YAuIn [P31m], neutral antisite In on the Y sublattice (InY), relative to the pure elements, supercell of 27 atoms by MACE-MPA-0 (machine-learned potential) → defect formation energy 1.93 eV
Zr3MoRh2 [P4/mmm], neutral Mo vacancy (VMo), relative to the pure elements, supercell of 24 atoms by hybrid DFT (HSE06) (remark: doubtful: it includes the strain energy of another functional's geometry) → defect formation energy 1.63 eV
Pt2Se3 [C2/m], neutral Se self-interstitial (Se_i), supercell size: 30 atoms, chemical potential limit: Se-rich by r2SCAN+rVV10 (remark: doubtful: it includes the strain energy of another functional's geometry) → defect formation energy 2.35 eV
Ba2CrNbO6 [Fm-3m], neutral Ba vacancy (VBa), relative to the pure elements, supercell of 40 atoms by r2SCAN+rVV10 (remark: not the ground state) → defect formation energy 8.30 eV
Zr4FeCo [I422], neutral Zr vacancy (VZr), relative to the pure elements, supercell of 24 atoms by DFT (LDA) (remark: doubtful: it includes the strain energy of another functional's geometry) → defect formation energy 3.32 eV
ThCo9Si2 [I41/amd], neutral Co vacancy (VCo) (10-fold site), relative to the pure elements, supercell of 24 atoms by PET-OMat-S (machine-learned potential) → defect formation energy 1.47 eV
Ba3ScHf2O9 [P-3m1], neutral O vacancy (VO) (next to 1 Hf and 1 Sc), relative to the pure elements, supercell of 30 atoms by hybrid DFT (HSE06) (remark: doubtful: it includes the strain energy of another functional's geometry) → defect formation energy -1.27 eV
Sn2Pt2S7Te [Cm], neutral antisite Pt on the S sublattice (PtS) (site 5 of 5), relative to the pure elements, supercell of 24 atoms by MACE-MPA-0 (machine-learned potential) → defect formation energy 2.04 eV
LaPdGaN [P4/nmm], neutral La vacancy, 32-atom cell, from the pure elements by r2SCAN+SOC → defect formation energy 4.38 eV
La3CuAl3Si2 [P31m], neutral Al vacancy (VAl), relative to the pure elements, supercell of 27 atoms by vdW-DF-cx (remark: doubtful: it includes the strain energy of another functional's geometry) → defect formation energy 1.71 eV
La12Y3In [P4/mmm], neutral In self-interstitial (In_i), relative to the pure elements, supercell of 32 atoms by hybrid DFT (HSE06) (remark: doubtful: it includes the strain energy of another functional's geometry) → defect formation energy 0.24 eV
BaPtIn5 [P4/mmm], neutral Pt vacancy (VPt), relative to the pure elements, supercell of 28 atoms by DFT (PBEsol) → defect formation energy 2.36 eV
Sr2AgCuAs2 [P-6m2], neutral As vacancy (VAs) (next to 3 Cu), relative to the pure elements, supercell of 24 atoms by DFT (PBEsol) → defect formation energy 3.58 eV
Y2Sc3InN6 [P2/m], neutral antisite Sc on the Y sublattice (ScY), relative to the pure elements, supercell of 24 atoms by optB88-vdW (remark: doubtful: it includes the strain energy of another functional's geometry) → defect formation energy -0.44 eV
ZrIr7 [Fm-3m], neutral Ir vacancy (VIr) (next to 10 Ir and 2 Zr), supercell size: 32 atoms, chemical potential limit: Ir-rich by vdW-DF-cx (remark: doubtful: it includes the strain energy of another functional's geometry) → defect formation energy 2.90 eV
InGaN2 [R3m], neutral antisite In on the Ga sublattice (InGa), relative to the pure elements, supercell of 28 atoms by DFT (PBEsol) → defect formation energy 0.90 eV
Zr5AlSb3 [P63/mcm], neutral antisite Sb on the Al sublattice (SbAl), relative to the pure elements, supercell of 36 atoms by DFT (r2SCAN) → defect formation energy 0.01 eV
paraelectric SbSI [Pnma], neutral Cu interstitial, 24-atom cell, from the pure elements by PET-MAD-S 1.6+D3(BJ) (machine-learned potential) → defect formation energy 0.55 eV
SbVO4 [I41md], neutral Sb vacancy (Vac_Sb), relative to the pure elements, supercell of 24 atoms by DFT (PBEsol) → defect formation energy 2.14 eV
AuCu3 [I4/mmm], neutral Au vacancy (VAu), supercell size: 32 atoms, chemical potential limit: Cu-rich by r2SCAN+SOC → defect formation energy 1.45 eV
Cd4S3Se [Pm], neutral Cd vacancy (VCd) (site 2 of 4), relative to the pure elements, supercell of 32 atoms by DFT (r2SCAN) → defect formation energy 4.59 eV
Ag4Cu [C2/m], neutral N interstitial defect (N_i), supercell size: 30 atoms, chemical potential limit: Cu-rich by optB88-vdW (remark: doubtful: it includes the strain energy of another functional's geometry) → defect formation energy 2.35 eV
Ba2PI [R-3m], neutral antisite P on the I sublattice (PI), relative to the pure elements, supercell of 28 atoms by r2SCAN+D4 → defect formation energy 4.45 eV
In6N5As [Cm], neutral In vacancy (site 1 of 4), 36-atom cell, from the pure elements by SevenNet-l3i5 (machine-learned potential) → defect formation energy 1.82 eV